orthorhombic CdP2 by HSE06+D3 => heat of formation -0.13 eV per atom
Ba2As2Se5 (P21, monoclinic) by r²SCAN => heat of formation -1.21 eV per atom
MnSn15Te16 (manganese tin telluride) (Im-3m, cubic) by r²SCAN+rVV10 => heat of formation -0.29 eV per atom
DyNi5P2 (Immm) by r²SCAN => heat of formation -0.76 eV per atom
Hg3Sb2As4 (C2/c, monoclinic) by r²SCAN+rVV10 => heat of formation 0.04 eV per atom
Th2N2Te (I4/mmm, tetragonal) by r²SCAN+rVV10 => heat of formation -2.12 eV per atom
Sb2TeS5 (Cmcm) by r²SCAN+rVV10 => heat of formation -0.08 eV per atom
CdHfCl6 (cadmium hafnium chloride) (P-31c, trigonal) by r²SCAN+rVV10 => heat of formation -1.90 eV per atom